Simulation summary

When an ordered monolayer of the thiol C11H24OS (R-SH → RS* + ½ H2, R = 11-hydroxyundecyl) on bare Cu(111) substrate (4.55 molecules per nm², 1 per cell) is calculated with rev-vdW-DF2 (remark: not checked against measurements), the work function of the uncoated surface is 5.08 eV.